Simulation summary

rhombohedral Cd5HgSe6 (space group R3, no. 146) by DD-RSH-CAM → calculated largest eigenvalue gap in the neighborhood of the Fermi level 1.572 eV, calculated gap between the highest occupied and lowest unoccupied levels 1.572 eV
tetragonal LaSc2Zn (space group P4/mmm, no. 123), V_{Zn} (q = 0), calculated in a cell of 32 atoms by r2SCAN+D3(BJ) → DOS near EF (about ±0.4 eV) 1.213 states/eV per atom
FeCo7 (space group P-6m2) by EAM (force field) → bulk modulus 180 GPa
trigonal Nb3MoCo8 (space group P3m1, no. 156), Cu_{Co} (site 4 of 4), Cu doping level: 4.17% by PBEsol → DOS near EF (about ±0.4 eV) 1.500 states/eV per atom, spin polarisation near the Fermi level -1.05 %, net spin magnetic moment per cell 1.724 μ_B, maximum spin magnetic moment on a single atom 0.236 μ_B
orthorhombic Sc14HfTi (space group Amm2, no. 38), V_{Sc} (q = 0) (site 7 of 7), vs. pure elements, 32 atoms/cell by MACE-MPA-0 (machine-learned potential) → energy of formation 2.03 eV
tetragonal Na4UO5 (space group I4/m, no. 87) by HISS+SOC → calculated energy band gap 4.81 eV
alpha-NbPd3, Sc_{Pd} (site 1 of 2), site fraction 1/27 by r²SCAN → lattice constant a 3.924 Å, lattice constant c 8.019 Å, mean dopant–neighbour distance over the 12 closest atoms 2.828 Å, change in average atomic volume 1.101 %
orthorhombic VW5Mo6 (space group Immm, no. 71), v_{Mo} (q = 0) (next to 1 V and 7 W), calculated in a cell of 24 atoms by PBEsol → DOS near EF (about ±0.4 eV) 0.578 states/eV per atom
monoclinic InAl3P2As2(010) (space group Cm, no. 8), film thickness 8.0 Å by N12-SX → valence band maximum below the vacuum level 5.82 eV
monoclinic Ag3I2ClBr6 (space group C2/m, no. 12) by PBEsol → ΔEf -0.32 eV atom⁻¹
monoclinic CaCu3Si2Ge2O12 (space group C2/m, no. 12) by r²SCAN (remark: doubtful) → orientationally averaged effective hole mass (harmonic average) 4.831 mₑ
ThTlTe2Br (space group P21/m), (010) surface, 6.7 Å film by HSE06 → surface formation energy 0.32 J/m²
orthorhombic YZrZn (space group Cmcm, no. 63), Sc_{Zr}, site fraction 1/12 by PBEsol → substitutional energy -0.16 eV
trigonal HfZrSbAs(11-20) (space group P-3m1, no. 164), film thickness 3.9 Å by r²SCAN → surface formation energy 1.01 J/m²
monoclinic PdInF6 (space group C2/m, no. 12) by rev-vdW-DF2 (remark: doubtful: a missing or small moment may come from starting with too little spin, or none) → DOS near EF (about ±0.4 eV) 0.409 states/eV per atom
monoclinic TlGeF2Br (space group P21/m, no. 11) by HSE06 → calculated energy band gap 3.55 eV
WC-type molybdenum mononitride, Br_{N}, Br doping level: 12.5% by BEEF-vdW → DOS near EF (about ±0.4 eV) 0.432 states/eV per atom
Al5NAs4 (space group Cm) by HISS → calculated minimum direct band gap 1.776 eV
tetragonal La4SnSb2 (space group I-42d, no. 122), V_{Sb} (q = 0), calculated in a cell of 28 atoms by r²SCAN → mean outward NN displacement Δr around the defect 0.044 Å, largest displacement magnitude among host-lattice atoms 0.108 Å
monoclinic Pt5Sn(100) (space group C2/m, no. 12), film thickness 4.2 Å by HSE06 → DOS near EF (about ±0.2 eV) 0.695 states/eV per atom
YAu2 (space group I4/mmm), (001) surface, 8.9 Å film by HSE06 (remark: doubtful: it includes the strain energy of another functional's geometry) → surface formation energy 1.38 J/m²
cubic Mn2ZnGa (space group Fm-3m, no. 225), Fe_{Mn}, site fraction 1/16 by r²SCAN → DOS near EF (about ±0.4 eV) 0.467 states/eV per atom, spin polarisation near the Fermi level -35.00 %, net spin magnetic moment per cell 56.53 μ_B, maximum spin magnetic moment on a single atom 3.749 μ_B
trigonal MoZnInF6 (space group P312, no. 149), Mo_{i} (q = 0), calculated in a cell of 27 atoms by r²SCAN → net spin magnetic moment per cell 13 μ_B, maximum spin magnetic moment on a single atom 2.459 μ_B
orthorhombic TiCoP(010) (space group Pnma, no. 62), film thickness 3.5 Å by r2SCAN+rVV10 → DOS near EF (about ±0.2 eV) 1.003 states/eV per atom
tetragonal NiAl5(110) (space group P4/mmm, no. 123), film thickness 3.9 Å by r2SCAN+rVV10 → calculated energy band gap 0.00 eV
Ti6GaSi (space group P-6m2), neutral Ti vacancy (site 2 of 2), 24-atom cell, from the pure elements by optB88-vdW (remark: doubtful: it includes the strain energy of another functional's geometry) → energy of formation 1.53 eV
rhombohedral manganese monoxide (space group R-3m, no. 166), -3.6% biaxial strain in the (0001) plane by PBEsol → maximum spin magnetic moment on a single atom 4.248 μ_B; vs observed: unstrained MnO (NaCl type, rhombohedrally distorted, R-3m): ordered moment = 4.7 μB (for Mn)
orthorhombic Zr3FeN(110) (space group Cmcm, no. 63), film thickness 12.5 Å by PBEsol → electron work function 3.09 eV
monoclinic Hg2Zn8S2Te3Se5 (space group C2, no. 5) by HSE06 → strong-absorption onset (α = 10 μm⁻¹) 2.570 eV, spectral reflectance at 589 nm 24.95 %, real refractive index (589 nm) 2.965, Im(ñ) at 589 nm 0.289, real refractive index (193 nm) 2.345, Im(ñ) at 193 nm 2.165
tetragonal MnNi3(100) (space group I4/mmm, no. 139), film thickness 8.8 Å by GAM → DOS near EF (about ±0.2 eV) 1.030 states/eV per atom, spin polarisation near the Fermi level -64.89 %, maximum spin magnetic moment on a single atom 3.991 μ_B
orthorhombic Zn3SSeTe(100) (space group Imm2, no. 44), film thickness 8.1 Å by r²SCAN → valence band maximum below the vacuum level 5.54 eV
Cd3SeTe2 (space group C222), As substituting for Te (site 2 of 3), 12.5% As by r2SCAN+rVV10 (remark: doubtful) → net spin magnetic moment per cell 0.222 μ_B, maximum spin magnetic moment on a single atom 0.090 μ_B